| Crystal | Case | Theory | Remark | Energetically favored charge state with the Fermi level at the top of the valence band of amorphous Si₃N₄ [e] | q at EF = E_CBM of amorphous Si₃N₄ [e] |
|---|---|---|---|---|---|
| O vacancy near the interface of SiO2 on Si3N4 (model 2) | 5.4 Å deep in the a-SiO₂ layer measured from interface 1, bonded to 2 Si | HISS | one site in one model; shallow levels aren't counted; its rebonding leaves an atom further out short of a bond | 2 | 0.00 |